DFT results

isolated neutral Cr atom, unrestricted Kohn–Sham, lowest solution located by scalar-relativistic r²SCAN -> net number of unpaired spins 6, highest occupied orbital energy -3.82 eV
single gas-phase pair of neutral H and Ta atoms, for the lowest-energy unrestricted determinant found by scalar-relativistic r²SCAN -> N_α − N_β at R = 0.3 Å 6, N_α − N_β at R = 0.35 Å 6, N_α − N_β at R = 0.4 Å 6, N_α − N_β at R = 0.45 Å 4, N_α − N_β at R = 0.5 Å 4, N_α − N_β at R = 0.6 Å 2
single gas-phase pair of neutral Zr and Pb atoms, for the lowest-energy unrestricted determinant found by scalar-relativistic CCSD(T) (remark: unlike r2SCAN's) -> N_α − N_β at R = 2.4 Å 2
single gas-phase pair of neutral Sc and Pb atoms, for the lowest-energy unrestricted determinant found by scalar-relativistic r²SCAN -> N_α − N_β at R = 0.3 Å 1, N_α − N_β at R = 0.35 Å 1, N_α − N_β at R = 0.4 Å 1, N_α − N_β at R = 0.45 Å 3, N_α − N_β at R = 0.5 Å 1, N_α − N_β at R = 0.6 Å 1
an isolated pair of neutral Ge and Y atoms, lowest electronic state found, spin-unrestricted by scalar-relativistic Hartree-Fock (remark: unlike r2SCAN's) -> N_α − N_β at R = 0.3 Å 3, N_α − N_β at R = 0.35 Å 3, N_α − N_β at R = 0.4 Å 3, N_α − N_β at R = 0.8 Å 3
single gas-phase pair of neutral Pd and Xe atoms, for the lowest-energy unrestricted determinant found by scalar-relativistic ωB97M-V (remark: unlike r2SCAN's) -> N_α − N_β at R = 0.7 Å 2
single gas-phase pair of neutral Rh and Au atoms, for the lowest-energy unrestricted determinant found by scalar-relativistic r²SCAN -> N_α − N_β at R = 0.4 Å 4, N_α − N_β at R = 0.5 Å 0.00, N_α − N_β at R = 0.7 Å 0.00, N_α − N_β at R = 0.8 Å 2, N_α − N_β at R = 0.9 Å 2, N_α − N_β at R = 1 Å 2
single gas-phase pair of neutral Hf and Ta atoms, for the lowest-energy unrestricted determinant found by scalar-relativistic Hartree-Fock (remark: unlike r2SCAN's) -> N_α − N_β at R = 0.45 Å 3, N_α − N_β at R = 1.5 Å 3, N_α − N_β at R = 1.6 Å 3, N_α − N_β at R = 1.8 Å 3